First-principles data

- a single Au adatom at a B step (with a triangular microfacet) of Al(111): transition-state theory on RPBE with r2SCAN+rVV10's prefactor (remark: the same calculation in r2SCAN+rVV10 missed its lab check on barriers) rate per path of hopping on the terrace (25 °C) 2.6e+10 s⁻¹, rate per path of hopping on the terrace (100 °C) 5.7e+10 s⁻¹
- isolated Mn adatom at the A step of stepped Ir(111) (square microfacet): transition-state theory on r2SCAN+rVV10 (remark: this method missed its lab check on barriers; only a scale, as the barrier is under 3 kT) rate per path of hopping on the terrace (400 °C) 1.3e+11 s⁻¹
- isolated Bi adatom at the A step of stepped Re(0001) (square microfacet): transition-state theory on PBEsol with r2SCAN+rVV10's prefactor (remark: the same calculation in r2SCAN+rVV10 missed its lab check on barriers; only a scale, as the barrier is under 3 kT) rate per path of hopping on the terrace (25 °C) 4.9e+10 s⁻¹, rate per path of hopping on the terrace (100 °C) 8.5e+10 s⁻¹, rate per path of hopping on the terrace (250 °C) 1.6e+11 s⁻¹, rate per path of hopping on the terrace (400 °C) 2.3e+11 s⁻¹
- one Cu adatom at the triangular-microfaceted B step of the Os(0001) surface: transition-state theory on RPBE with r2SCAN+rVV10's prefactor (remark: the same calculation in r2SCAN+rVV10 missed its lab check on barriers; only a scale, as the barrier is under 3 kT) rate per path of hopping on the terrace (400 °C) 2.2e+11 s⁻¹